With RPA@PBEsol, we obtain for VCo in Pm-3m (remark: doubtful: it includes the strain energy of another functional's geometry) a formation enthalpy of -0.08 eV/atom.
With DFT (r2SCAN), we obtain for NiAlAs (nickel aluminum arsenide) in F4̄3m, No. 216 a formation enthalpy of -0.46 eV/atom.
With vdW-DF3-opt1, we obtain for In₂AlAs₃ (indium aluminum arsenide) in Cm, No. 8 a formation enthalpy of -0.07 eV/atom.
With DFT (r2SCAN), we obtain for Cs₂Li₂HfSe₄ (cesium lithium hafnium selenide) in C222, No. 21 a formation enthalpy of -1.55 eV/atom.